Q: What does DFT-r2SCAN give for a substitutional cadmium atom in face-centered cubic In (1/27 substitution)?
A: The substitution energy is 0.1 eV.

Q: What does MACE-MPA-0 (machine-learned potential) give for carbon-site boron in LiC6 [Cmmm, #65] (1/24 substitution)?
A: The substitution energy is -0.6 eV.

Q: What does HSE06@PBE give for a sheet of 2H-WTe2 [P63/mmc] (4 layers)?
A: The electron affinity is 3.4 eV.

Q: What does DFT (LDA) give for a (10-10)-oriented surface of LiCu2Sn [P6_3/mmc, #194] (d_slab = 10.9 Å)?
A: The work function is 4.9 eV.

Task: estimate the PET-OMat-S (machine-learned potential) result for a (100)-oriented surface of RhTe2 [Pnnm, #58] (d_slab = 10.8 Å).
Answer: surface energy 0.7 J/m2

Task: estimate the DFT-PBEsol result for GaAl3N3P [P3m1, #156] (remark: doubtful: it includes the strain energy of another functional's geometry).
Answer: energy of formation -0.9 eV/atom

Q: What does DFT-r2SCAN give for a sheet of In5GaSe6 (remark: doubtful)?
A: The ionization energy is 6.2 eV.

Task: estimate the DFT-HSE06 result for Rb3Cr2Cl9 [P6_3/mmc, #194].
Answer: calculated widest gap near the Fermi level 3.892 eV, calculated gap between filled and empty levels 3.892 eV and largest spin moment on one atom 2.944 μB

Q: What does PBE+D3(BJ) give for a two-dimensional structure of Hf3S5Te [R3, #146] (1 ML)?
A: The hole mass (harmonic mean over directions) is 0.252 m_e.

Q: What does DFT-PBEsol give for a neutral Ag-on-Sb antisite in AgSbTe2 [R-3m] (28-atom cell, from the pure elements)?
A: The defect formation energy is 0.2 eV.

Task: estimate the DFT-PBEsol result for a neutral titanium-site vacancy in FeB-type TiSi (32 atoms per supercell).
Answer: density of states within about 0.4 eV of the Fermi level 0.489 states/eV per atom

Q: What does PET-OMat-S (machine-learned potential) give for CsRb3Ga4S8 [C2, #5]?
A: The shear modulus (Hill average) is 6.36 GPa, the Young's modulus (Hill average) is 16.51 GPa, the highest zone-centre vibration of the computed cell is 370.4 cm⁻¹, the energy of mixing from CsGaS2 and RbGaS2 in the C2/c structure is 2.286 meV/atom, the Poisson's ratio (Hill average) is 0.298 and the longitudinal speed of sound in a polycrystal is 2.677 km/s.